Computed values

Q: What does r2SCAN+U shifted to the HSE06 gap give for Ce1 F8 Na1 Sr2 (I4̄m2)?
A: The onset of direct absorption at 1 per μm is 6.39 eV, the calculated onset above band gap is 1.62 eV, the onset of direct absorption at 10 per μm is 10.28 eV, the direct absorption at 589 nm is 0.00 per μm and the efficiency of an ideal solar cell 0.5 μm thick by direct absorption is 0.0 %.

Q: What does r2SCAN+rVV10 shifted to the HSE06 gap give for Ce1 Rb1 S1 Se1 (R3m)?
A: The onset of direct absorption at 1 per μm is 3.08 eV, the calculated onset above band gap is 0.01 eV, the onset of direct absorption at 10 per μm is 5.23 eV, the direct absorption at 589 nm is 0.00 per μm and the efficiency of an ideal solar cell 0.5 μm thick by direct absorption is 3.0 %.

Q: What does r2SCAN+U+rVV10 shifted to the HSE06 gap give for C1 Ni1 O5 (P1)?
A: The onset of direct absorption at 1 per μm is 3.41 eV, the calculated onset above band gap is 0.07 eV, the onset of direct absorption at 10 per μm is 3.43 eV, the direct absorption at 589 nm is 0.00 per μm and the efficiency of an ideal solar cell 0.5 μm thick by direct absorption is 1.6 %.